crystal	case	theory	remark	result
amorphous InGaZnO4 (cooled at 3 K/ps)	metal with the most spin at interstitial H (charge 0; with a neutral H atom or a hole on O)	r2SCAN meta-GGA	a learned potential made the glass; the isotropic part lacks core polarization; such forms are almost never the stable ones; some sites ionize in HSE06	isotropic ⁶⁷Zn hyperfine coupling (mean over 12 sites where that is Zn) -48.0 MHz; isotropic ⁶⁷Zn hyperfine coupling (lowest of 12 sites where that is Zn) -66.0 MHz; isotropic ⁶⁷Zn hyperfine coupling (highest of 12 sites where that is Zn) -13.0 MHz; scatter (1σ) of the isotropic ⁶⁷Zn hyperfine coupling (over 12 sites where that is Zn) 16 MHz
a-InGaZnO (In:Ga:Zn = 1:3:6)	Zn atom (neighbours O at 1.86, 1.91 and 1.92 Å; nearest metal Zn at 2.98 Å; 2.32 Å from the defect) at an O vacancy (charge +1; the missing O was bonded to 1 In, 1 Ga and 2 Zn; nearest metals Ga at 1.9 Å, Zn at 2.0 Å, Zn at 2.3 Å, In at 2.8 Å and Ga at 3.5 Å)	r2SCAN meta-GGA	not checked against measurements; a learned potential made the glass; the isotropic part lacks core polarization; this form is never the stable one in HSE06	isotropic ⁶⁷Zn hyperfine coupling -8.7 MHz; principal ⁶⁷Zn hyperfine value (smallest in size) -5.2 MHz; principal ⁶⁷Zn hyperfine value (middle in size) -10.0 MHz; principal ⁶⁷Zn hyperfine value (largest in size) -10.9 MHz